crystal & space group & system & theory & remark & mean distance from Ba to its 3 nearest neighbours [Å] \\
\hline
rhombohedral BaSrCa$_{2}$N$_{2}$Cl$_{2}$ & R3m, #160 & 1 + 1 superlattice & GGA-PBE & doubtful & 2.683 \\